Calculated properties

Ag₂BeSiS₄ (Pc, No. 7), carriers: holes
functional: HSE06 with spin-orbit coupling where it matters, averaged at 300 K, over all directions
mean hole mass in HSE06: 1.53 mₑ

PbBaS$_{2}$ (C2/c, monoclinic)
functional: HSE06 with spin-orbit coupling where it matters, averaged at 300 K, over all directions
mean hole mass in HSE06: 0.54 mₑ

ordered Mg$_{0.5}$Zn$_{0.5}$BeTe$_{2}$ (C222$_{1}$, orthorhombic)
functional: HSE06 with spin-orbit coupling where it matters, averaged at 300 K, over all directions
mean hole mass in HSE06: 0.56 mₑ

MgSrSbCl (P4/nmm, tetragonal)
functional: HSE06 with spin-orbit coupling where it matters, averaged at 300 K, over all directions
mean hole mass in HSE06: 0.79 mₑ